Calculated properties

With band alignment (HSE06, as a correction to r2SCAN+rVV10), we obtain for the orthorhombic dicadmium stannate(010) surface (against: CdS) a HSE06 CBO vs. CdS of -0.31 eV, a valence-band discontinuity ΔEv seen by holes from CdS (HSE06 hybrid functional) of 0.17 eV and a HSE06 limiting barrier height for carriers from CdS of -0.31 eV.